Al4 Ni15 Ti1 [P4/mmm]
functional: r2SCAN + SOC
magnetocrystalline anisotropy coefficient: 0.0043 MJ/m³
magneto-crystalline anisotropy energy E_MCA: 0.0004 meV per magnetic atom

As2 Mn1 Sr1 [P4/nmm]
functional: r2SCAN + SOC
magnetocrystalline anisotropy coefficient: 0.30 MJ/m³